First-principles data

Within r²SCAN+U, CoLiGeO4 (Imma, orthorhombic) is found to have an average volume per atom of 9 Å³ per atom.
Within HSE06, UNaK2Br6 (P21/c, monoclinic) is found to have a calculated band gap of 3.2 eV.
Within r²SCAN+rVV10 shifted to the HSE06 gap, NpEr3K3S8 (R-3m, rhombohedral) is found to have a n(E ⊥ c) at 589 nm of 2.22 and a nc(589 nm) of 2.05.
Ir3Ga2Al (P4/mmm) was studied in r2SCAN, where its formation energy equals -0.6 eV atom⁻¹.